DFT results

* trigonal Ge2SeSnTe2 [#156], point defect Cl_Te (3-fold site), 1-in-8 replacement: DFT (PBE) energy of substitution 0.14 eV
* orthorhombic Ir2O8RuTi [#47], point defect Ru_Ir× (site 2 of 2), 24-atom host supercell, chemical potentials taken from the elemental phases: DFT (LDA) (remark: doubtful: it includes the strain energy of another functional's geometry) E_form -0.78 eV
* ScTeCl, Si substituting for Sc in a sheet, under +1% of biaxial strain in its plane, 8.33% Si: DFT (PBEsol) total spin magnetic moment of the cell 1 μ_B, maximum local spin moment 0.208 μ_B
* orthorhombic HfNTi(1 0 0) slab [#31], 6.3 Å thick layer: DFT (PBE) E_surf 2.38 J/m²
* tetragonal F2Mg(1 0 1) slab, 5.2 Å thick layer: DFT (r2SCAN) average nearest-neighbor distance 1.917 Å, separation of the film's two opposite outermost atomic planes 3.957 Å, separation of the closest pair of atoms 1.884 Å
* tetragonal As2In5P3(1 0 0) slab [#119], 6.4 Å thick layer: TPSS electron affinity χ 4.43 eV
* trigonal Se8Sn3Zr [#164], two-dimensional crystal, 2-layer: PBE+D3(BJ) valence band maximum below the vacuum level 5.98 eV
* monoclinic Pb8SSe6Te [#10]: DFT (PBE) ΔHf -0.60 eV/atom
* tetragonal Ge2W(0 0 1) slab [#139], 16.4 Å thick layer: SevenNet-0 (machine-learned potential) E_surf 0.10 J/m²
* rhombohedral Sb2Se2Te [#160], point defect Va_Se× (6-fold site), supercell of 35 atoms: PBE+D3(BJ) mean outward relaxation of the nearest neighbours around the defect -0.141 Å, largest displacement magnitude among host-lattice atoms 0.340 Å
* orthorhombic MnNbP(0 1 0) slab [#62], 7.1 Å thick layer: DFT (PBEsol) N(E) within ~0.2 eV of EF 0.905 states/eV per atom, spin polarisation near the Fermi level -17.67 %, maximum local spin moment 2.669 μ_B
* β-P2W(1 0 0) slab, 9.5 Å thick layer: DFT (r2SCAN) N(E) within ~0.2 eV of EF 0.555 states/eV per atom
* trigonal AlAs2Ga2P [#156]: PBEsol+D3 (remark: doubtful: it includes the strain energy of another functional's geometry) ΔHf -0.40 eV/atom
* zinc-blende InSb [F-43m], (110) surface, 6.9 Å film: PET-MAD-S 1.6 (machine-learned potential) E_surf 0.49 J/m²
* trigonal GaIn5N6 [#156], point defect Va_In× (site 2 of 5), 36-atom host supercell, chemical potentials taken from the elemental phases: PBE+D3 (remark: doubtful: it includes the strain energy of another functional's geometry) E_form 6.14 eV
* cubic Fe3Sn(1 1 0) slab [#225], 8.4 Å thick layer: RPBE (remark: doubtful: it includes the strain energy of another functional's geometry) E_surf 1.39 J/m²
* orthorhombic Ge4NbTi [#22], point defect O_i×, supercell of 36 atoms: DFT (r2SCAN) N(E) within ~0.4 eV of EF 0.348 states/eV per atom
* rhombohedral Si7Sn [#160], point defect H_i×, supercell of 32 atoms: DFT (LDA) calculated width of the largest electronic gap close to EF 0.228 eV, calculated HOMO-LUMO gap 0.000 eV
* monoclinic HgTe8Zn7 [#6]: PET-OMat-S (machine-learned potential) Hill shear modulus 18.02 GPa, Hill-averaged Young's modulus 47.03 GPa, Hill-averaged Poisson ratio 0.305
* luzonite AlAs4Ga3 [#215]: HSE06@PBE calculated width of the largest electronic gap close to EF 1.467 eV, calculated HOMO-LUMO gap 1.467 eV [experiment: Ga0.75Al0.25As (alloy, F-43m): band gap = 1.81 eV (film, 300 K, direct, reflectivity)]
* Sc2Pb, (10-10) film, about 9 Å thick, with Hf for the outermost Sc: WC workfunction 3.97 eV
* tetragonal Fe3Pd2Pt(1 1 0) slab [#123], 7.7 Å thick layer: EAM (force field) E_surf 2.02 J/m²
* tetragonal MgO5Zn4 [#119]: DFT (PBE) lattice parameter along the a axis 3.278 Å, unit-cell parameter c 22.98 Å
* hexagonal AgInNi2 [#187]: DFT (LDA) (remark: doubtful: it includes the strain energy of another functional's geometry) ΔHf 0.07 eV/atom
* Ba3SrSi8 [R32], neutral H interstitial, 24-atom cell: DFT (PBEsol) largest displacement magnitude among host-lattice atoms 0.255 Å
* trigonal Cd2SSe(11-20) slab [#156], 6.3 Å thick layer: DFT (PBEsol) electron affinity χ 4.07 eV
* tetragonal BaSi4Sr [#119]: vdW-DF-cx N(E) within ~0.2 eV of EF 0.287 states/eV per atom
* hexagonal HfN2Zr(11-20) slab [#187], 7.9 Å thick layer: DFT (PBE) workfunction 3.76 eV
* W3Mo [Cmmm], (010) surface, 6.7 Å film: DFT (PBE) workfunction 4.77 eV
* Cl2CrO2V, two-dimensional crystal: DFT (PBE) (remark: doubtful) workfunction 5.46 eV
* trigonal AgAsBiI [#156]: PET-OMat-S (machine-learned potential) average volume per atom 29.8 Å^3/atom
* Pd(1 1 0) slab, 4.2 Å thick layer: AM05 (remark: doubtful: the result may have an error that comes from the set-up or the analysis) N(E) within ~0.2 eV of EF 3.416 states/eV per atom